Simulation summary

Formula & Case & Functional & Near-Fermi-level density of states (DOS, window half-width ≈ 0.2 eV) [states/eV per atom] & Mean Fermi velocity ⟨v$_{F}$⟩ [10⁵ m/s] & Strain-induced change in total energy [meV/atom] & Average in-plane stress (tensile positive) [GPa] \\
\hline
AuCd-type MoPt & under biaxial strain of -2.4% in the (010) plane & r²SCAN+SOC & 0.701 & 3.574 & 34.39 & -15.05 \\